| compound | symmetry | theory | interband imaginary permittivity ε″ at 3 eV | interband imaginary permittivity ε″ at 5 eV |
|---|---|---|---|---|
| Ru<sub>6</sub>Pa<sub>2</sub>P | #225 | r2SCAN | 26 | 17 |